Computed values

r2SCAN+U run on rhombohedral Ra₃Fe₂O₈ (radium iron oxide) in R-3m finished: size of the spin moment per iron atom with spin-orbit interaction included = 2.36 Bohr magnetons
r2SCAN run on monoclinic Cr-Rh-Ir compound Cr₂Rh₃Ir₃ in Pm finished: size of the spin moment per chromium atom with spin-orbit interaction included = 2.32 Bohr magnetons
r2SCAN+rVV10 run on tetragonal BaEuH₂I₂ in P4mm finished: size of the spin moment per europium atom with spin-orbit interaction included = 6.76 Bohr magnetons
r2SCAN+U run on Cs3U2SCl10 in I4/mmm finished: size of the spin moment per uranium atom with spin-orbit interaction included = 1.37 Bohr magnetons, net spin magnetic moment including spin–orbit interaction = 2.70 μB per formula unit
r2SCAN run on tetragonal Hf-Mn-Ru compound HfMnRu₂ in P4/mmm finished: size of the spin moment per manganese atom with spin-orbit interaction included = 3.68 Bohr magnetons, net spin magnetic moment including spin–orbit interaction = 3.42 μB per formula unit
r2SCAN+U+rVV10 run on HgCrCl2 in C2/m finished: size of the spin moment per chromium atom with spin-orbit interaction included = 3.28 Bohr magnetons
r2SCAN run on Y4MnSn8 in Pmm2 finished: size of the spin moment per manganese atom with spin-orbit interaction included = 3.65 Bohr magnetons
r2SCAN run on Sr2BiRuO6 in C2/m finished: size of the spin moment per ruthenium atom with spin-orbit interaction included = 1.59 Bohr magnetons
r2SCAN run on monoclinic BaCuOsO₆ (barium copper osmium oxide) in C2 finished: size of the spin moment per copper atom with spin-orbit interaction included = 0.52 Bohr magnetons
r2SCAN run on GdTa3O9 in P21/m finished: size of the spin moment per gadolinium atom with spin-orbit interaction included = 6.86 Bohr magnetons
r2SCAN run on tetragonal Sc-Mg-Sn compound Sc₂MgSn in P4/mmm finished: size of the spin moment per scandium atom with spin-orbit interaction included = 0.43 Bohr magnetons
r2SCAN run on orthorhombic Co-Pt compound CoPt₂ in Cmcm finished: size of the spin moment per cobalt atom with spin-orbit interaction included = 2.25 Bohr magnetons, size of the spin moment per platinum atom with spin-orbit interaction included = 0.35 Bohr magnetons, net spin magnetic moment including spin–orbit interaction = 2.80 μB per formula unit
r2SCAN run on cubic Co-Ir-Al compound CoIrAl₂ in Fm-3m finished: size of the spin moment per cobalt atom with spin-orbit interaction included = 0.90 Bohr magnetons
r2SCAN+U run on MnSbO2(PO4) in Pbcn finished: size of the spin moment per manganese atom with spin-orbit interaction included = 4.28 Bohr magnetons
r2SCAN+U run on CdNi(TeO3)2 in P1 finished: size of the spin moment per nickel atom with spin-orbit interaction included = 1.71 Bohr magnetons
r2SCAN+rVV10 run on Na3ScPu2Se6 in C2/m finished: size of the spin moment per plutonium atom with spin-orbit interaction included = 4.62 Bohr magnetons, net spin magnetic moment including spin–orbit interaction = 9.70 μB per formula unit